First-principles data

formula	space group	theory	modulus of elasticity in shear [GPa]	elastic modulus [GPa]
Gd2Hg	Pnma	r²SCAN+rVV10	24	64